DFT results

Ir in Fm-3m, Se on Ir's site at the intrinsic stacking fault on (111) by PBEsol on r2SCAN geometries (remark: not checked against measurements; a lower structure may be missing) -> segregation energy (on the site nearest the fault plane, negative if bound) -0.358 eV
rutile-type TiO₂ with 1 Ge substituted for Ti per 8 formula units, single-domain C2/m phase at 0 K, (001) thin film with -2% in-plane biaxial strain, axes as in undistorted rutile, a ≤ b, strain held fixed by DFT-PBEsol (remark: the same calculation in r2SCAN+rVV10 missed its lab check; undoped rutile TiO2 comes out much too soft) -> permittivity between fields of ±1 MV/cm (normal to the film) 149, polarization induced by 1 MV/cm (normal to the film) 13.11 μC/cm², energy density stored at 1 MV/cm (normal to the film) 6.26 J/cm³
gaseous [ZnF2]2, name: zinc difluoride dimer by binary-encounter-Bethe (BEB) theory on Hartree-Fock orbitals with an ωB97M-V threshold (remark: not checked against measurements; its ionization threshold is unsure) -> total electron-impact ionization cross section at 15 eV 0.177 Å², total electron-impact ionization cross section at 20 eV 1.15 Å², total electron-impact ionization cross section at 30 eV 3.60 Å², total electron-impact ionization cross section at 50 eV 6.57 Å², total electron-impact ionization cross section at 70 eV 7.99 Å², total electron-impact ionization cross section at 100 eV 8.82 Å²
amorphous form of InGaZnO₄, O atom (bonded to 2 In, 1 Ga and 1 Zn; 3.22 Å from the defect) at an O vacancy holding two H (charge +2; as one H on metal and a hydroxyl; the missing O was bonded to 3 In and 1 Zn; nearest metals In at 1.8 Å, Zn at 2.0 Å, In at 2.4 Å, In at 2.6 Å and Ga at 3.5 Å) by DFT-r2SCAN (remark: such values missed their lab check; a learned potential made the glass; includes a lasting rearrangement of the glass) -> quadrupole coupling C_Q of ¹⁷O -3.11 MHz, field-gradient asymmetry η 0.80
1,3-CHD/Ni(111), chd: 1,3-cyclohexadiene by detailed balance with unit sticking on optB88-vdW//rev-vdW-DF2 (remark: the same calculation in rev-vdW-DF2 missed its lab check on binding energies) -> log10 of the desorption rate constant in s⁻¹ (200 °C) -0.4, log10 of the desorption rate constant in s⁻¹ (300 °C) 2.7, log10 of the desorption rate constant in s⁻¹ (400 °C) 4.9
gas-phase reaction AlH2Cp → AlH2 + Cp by rev-vdW-DF2//PBE0-D3(BJ) (remark: not checked against measurements) -> reaction enthalpy at 298 K 316.7 kJ/mol
CsCl-type AuLu, r²SCAN geometry by LAK + Boltzmann transport with a constant mean free path (remark: not checked against measurements) -> transverse orbital magnetoresistance Δρ/ρ (averaged over three axes, with field times mean free path at 100 T nm) 0.88 %, transverse orbital magnetoresistance Δρ/ρ (averaged over three axes, with field times mean free path at 1000 T nm) 22 %, longitudinal orbital magnetoresistance Δρ/ρ (averaged over three axes, with field times mean free path at 100 T nm) 0.26 %, longitudinal orbital magnetoresistance Δρ/ρ (averaged over three axes, with field times mean free path at 1000 T nm) 6.1 %
gaseous SnH2(thf), name: dihydrido(tetrahydrofuran)tin by binary-encounter-Bethe (BEB) theory on Hartree-Fock orbitals with an ωB97M-V threshold (remark: not checked against measurements) -> total electron-impact ionization cross section at 50 eV 15.7 Å², total electron-impact ionization cross section at 70 eV 16.3 Å², total electron-impact ionization cross section at 100 eV 15.6 Å², total electron-impact ionization cross section at 200 eV 12.1 Å², total electron-impact ionization cross section at 500 eV 7.00 Å², total electron-impact ionization cross section at 1000 eV 4.22 Å²
wurtzite CdSe in P63mc, Sb on Se's site by r2SCAN+rVV10 -> Bader charge of the Sb atom (defect charge +3) 0.51 e, Bader charge of the Sb atom (defect charge +1) -0.20 e, Bader charge of the Sb atom (defect charge -1) -0.52 e
otherwise Cl-covered Si(001)-2×1, reaction SiH3Cl(g) → SiH2Cl* + H* (dissociative adsorption) at the two atoms of one dimer (bare Si and bare Si), 2.36 nm² cell by transition-state theory on r2SCAN+rVV10 (remark: this method missed its lab check on barriers) -> log10 of the rate of crossing the barrier in s⁻¹ (from the gas at 1 Torr, per free site, 600 °C) 4.5, log10 of the rate of crossing the barrier in s⁻¹ (from the gas at 1 Torr, per free site, 800 °C) 4.1, log10 of the rate of crossing the barrier in s⁻¹ (from the gas at 1 Torr, per free site, 1000 °C) 3.8, log10 of the rate constant of crossing the barrier in s⁻¹ (from the adsorbed state, 400 °C) 11.7, log10 of the rate constant of crossing the barrier in s⁻¹ (from the adsorbed state, 600 °C) 11.9, log10 of the rate constant of crossing the barrier in s⁻¹ (from the adsorbed state, 800 °C) 12.0
the aqueous conversion of [Nb(SO4)(OH)3(H2O)2] (distorted octahedral, singlet, ligand bound by 1 sulfuryl O) to [NbO(SO4)(OH)(H2O)3] (pentagonal bipyramidal, singlet, ligand bound by 2 sulfuryl O), balanced by liquid water; ligand, in any protonation state: sulfate by ωB97M-V/SMD//B3LYP-D4 with no outer waters (remark: not checked against measurements) -> standard Gibbs energy change at 25 °C -7.2 kJ/mol
free pair of neutral strontium and tantalum atoms, lowest-energy spin-unrestricted solution found by scalar-relativistic MP2 (remark: unlike r2SCAN's) -> net number of unpaired spins (1.2 Å apart) 1, net number of unpaired spins (1.8 Å apart) 1, net number of unpaired spins (2 Å apart) 1
the reaction Ta(NH)I4* → Ta(HI)NI3* on N-terminated ε-TaN(10-11) by harmonic transition-state theory on r2SCAN+rVV10//rev-vdW-DF2 (remark: the same calculation in rev-vdW-DF2 missed its lab check on barriers; probably too high; only an estimate, as no saddle converged) -> log10 of the forward rate constant in s⁻¹ (200 °C) -10.0, log10 of the forward rate constant in s⁻¹ (300 °C) -5.8, log10 of the forward rate constant in s⁻¹ (400 °C) -2.8
amorphous In-Ga-Zn-O (In:Ga:Zn = 3:1:1), In atom (bonded to 5 O at 2.07 to 2.32 Å), non-defective cell, melt-quench realization 4 by DFT-r2SCAN (remark: such values missed their lab check, which had only other elements; a learned potential made the glass; the sign means little, as η is near 1) -> quadrupole coupling C_Q of ¹¹⁵In 201 MHz, field-gradient asymmetry η 0.90
Pca2₁ ZrO₂ with Ga on 3.12% and Ta on 3.12% of the cation sites, zero pressure, one Zr₃₀GaTaO₆₄ SQS by DFT (LDA) (remark: not checked against measurements) -> mean optical permittivity 5.51
TiF₂* → TiF* + F* on the Si-terminated C54-TiSi₂(111) surface by RPBE//rev-vdW-DF2 (remark: this method puts whole depositions too far uphill) -> reaction energy (each species adsorbed separately) -0.03 eV
amorphous In-Ga-O with In:Ga = 2:1, 24 Ga atoms, non-defective cell, melt-quench realization 1 by DFT-r2SCAN (remark: not checked against measurements; a learned potential made the glass) -> mean initial-state Ga 1s binding-energy shift (of the 15 bonded to 4 O, relative to the mean of all) 0.06 eV, mean initial-state Ga 1s binding-energy shift (of the 9 bonded to 5 O, relative to the mean of all) -0.10 eV
a 2-atom Zn cluster on Ru(0001), unreacted with the surface by r2SCAN+rVV10 (remark: this method missed its lab check; the program warned about an electronic state) -> energy of the heaped or upright form less the flat-lying form 1.42 eV
reactant complex of the gas-phase reaction CH3C(O)OH + Si(OH)(OSiH3)3 → H2O + Si(OSiH3)3(OC(O)(CH3)), singlet; second reactant: a molecular model of a lone silanol; surface modeled: silica by PW6B95-D3(BJ)//ωB97X-D3(BJ) (remark: not checked against measurements) -> enthalpy at 298 K relative to the separated reactants -43.8 kJ/mol
amorphous Ta₂O₅ with 4.7×10¹⁴ OH/cm², reaction C4H10O3P* + H2O → BuPO3H2 + OH* at a full inhibitor layer of butylphosphonic acid (bound by BuPO3H2 + OH* → PC4H10O3* + H2O; 4.7 per nm²), 1.27 nm² periodic slab model by rev-vdW-DF2//r2SCAN+rVV10 (remark: r2SCAN+rVV10 missed its lab check on layers' densities and losses; one patch of a glass that a learned potential made; the reference surface relaxed to a lower form; the slab has a lower form) -> reaction energy (from the separated reactants to the adsorbed products) -0.28 eV, reaction energy (from the separated reactants to the separated products) 1.19 eV, desorption energy of the gaseous product 1.46 eV
gas-phase reaction Al(CH3)3 + SiH(NH2)3 → AlH(CH3)2 + Si(CH3)(NH2)3, second reactant: a molecular model of a hydride on nitride; surface modeled: silicon nitride by CCSD(T)//ωB97X-D3(BJ) (remark: not checked against measurements; the pair has a much lower bound form, so the molecule may stay on the site instead) -> reaction enthalpy at 298 K -4.0 kJ/mol
oxygen vacancy near the a-HfO₂/a-InGa₃Zn₂O₈ interface, 2.0 Å from interface 2 in a-HfO₂, coordinated by 3 Hf, E_F at the a-InGa₃Zn₂O₈ VBM, chemical potential referenced to O₂ molecules by DFT-HSE06 (remark: one site in one model; not checked against measurements) -> formation energy (charge +1) 2.42 eV
gaseous V(NMe2)4, from the crystal with space group P-1, 4 formula units per primitive cell by rev-vdW-DF2 -> dipole moment 1.37 D, lowest harmonic wavenumber 36 cm-1, mean V-N bond length 1.876 Å
amorphous SiO₂ with 4.1×10¹⁴ OH/cm², reaction O-[C4H12NSi]* + Hf(NEtMe)4 → O-Hf(NEtMe)3* + [C4H12NSi]NEtMe (Hf(NEtMe)4 = tetrakis(ethylmethylamido)hafnium) at a full inhibitor layer of bis(dimethylamino)dimethylsilane (bound by SiMe2(NMe2)2 + H* → SiC4H12N* + C2H7N; 2.1 per nm²), 1.45 nm² periodic slab model by r2SCAN+rVV10 (remark: an unconfirmed saddle; one patch of a glass that a learned potential made; the slab has a lower form) -> reacting Si-N distance at the transition state 2.37 Å, reacting Hf-O distance at the transition state 4.27 Å, reacting Si-O distance at the transition state 1.77 Å, reacting Hf-N distance at the transition state 2.22 Å